First-principles data

beta-gallium(III) oxide (space group C2/m, monoclinic), Mg_{Ga}–Fe_{Ga} pair by hybrid DFT (HSE06) → total magnetisation (charge state +1) 3 μ_B, total magnetisation (charge state 0) 4 μ_B, total magnetisation (charge state -1) 5 μ_B
alpha-aluminum oxide (space group R3̄c, rhombohedral), La_{Al}–C_{Al} pair by hybrid DFT (HSE06) (remark: C_Al–La_Al(-3) has rearranged away from the named sites) → total magnetisation (charge state -3) 0 μ_B
baddeleyite-type hafnia, Sn_{Hf}–In_{Hf} pair by hybrid DFT (HSE06) (remark: the host may rearrange around In_Hf–Sn_Hf(+1)) → total magnetisation (charge state +1) 2 μ_B
monoclinic zirconium dioxide (space group P2₁/c, monoclinic), Hf_{Zr}–Hf_{Zr} pair by hybrid DFT (HSE06) → total magnetisation (charge state 0) 0 μ_B
wurtzite GaN (space group P63mc), Be on Ga's site next to a vacancy of Ga by hybrid DFT (HSE06) (remark: Be_Ga–v_Ga can rearrange into a lower defect) → total magnetisation (charge state -2) 2 μ_B, total magnetisation (charge state -3) 1 μ_B
4H-SiC (space group P63mc), vanadium (V, which isn't a vacancy) on Si's site next to interstitial C by hybrid DFT (HSE06) → total magnetisation (charge state +3) 0 μ_B, total magnetisation (charge state +2) 1 μ_B, total magnetisation (charge state 0) 1 μ_B, total magnetisation (charge state -1) 0 μ_B
HZO (HfZrO₄) (space group Pc, monoclinic), W_{Hf}–Mg_{Hf} pair, atomically ordered alloy by hybrid DFT (HSE06) (remark: some electrons of Mg_Hf–W_Hf(-5) may be the host's own; Mg_Hf–W_Hf(-5) may not be converged) → total magnetisation (charge state -5) 1 μ_B
α-quartz silicon dioxide, S_{O}–Ge_{Si} pair by hybrid DFT (HSE06) (remark: the host may rearrange around Ge_Si–S_O(-2)) → total magnetisation (charge state -2) 0 μ_B
diamond cubic silicon (space group Fd3̄m, cubic), Hᵢ–Cᵢ pair by hybrid DFT (HSE06) → total magnetisation (charge state +1) 0 μ_B, total magnetisation (charge state 0) 1 μ_B, total magnetisation (charge state -1) 0 μ_B
wurtzite aluminum nitride (space group P6₃mc, hexagonal), Ge_{Al}–Ge_{Al} pair by hybrid DFT (HSE06) → total magnetisation (charge state +2) 0 μ_B, total magnetisation (charge state 0) 0 μ_B